DFT results

With r²SCAN, we obtain for Zn5S2Se3 in Imm2 a formation energy of -0.90 eV/atom. With AM05, we obtain for AuNi2Pt3 in #123 (at 2.5 GPa) a volume of 13.6 Å³/atom. With r²SCAN, we obtain for CaB2HfO6 in #167 (-3.6% biaxial strain in the (0001) plane, other dimensions held) a lowest optical phonon at the zone centre (negative if imaginary) of 26.31 cm⁻¹, a mean electronic relative permittivity of 3.229, a long-wavelength refractive index (mean over directions) of 1.797 and a birefringence (extraordinary less ordinary index) of -0.089. With M06-SX, we obtain for B2NP in I-42d a calculated band gap of 3.39 eV. With r²SCAN+rVV10, we obtain for Sn4Te4SeS in #10 a density of 6.218 g/cm³, a mean distance to the nearest neighbour of 2.915 Å, a lattice constant a of 7.196 Å, a lattice constant b of 4.144 Å, a lattice constant c of 10.08 Å and a β of the conventional cell of 103.2 °. Calculations on Ti3O in #167 with LDA yield a density of states within about 0.2 eV of the Fermi level of 0.545 states/eV per atom. Calculations on ZrAg3KSe4 in #215 with HSE06 yield a lowest optical phonon at the zone centre (negative if imaginary) of 39.21 cm⁻¹. Calculations on InNb2Hf2 in #139 with HSE06 yield a volume of 20.4 Å³/atom.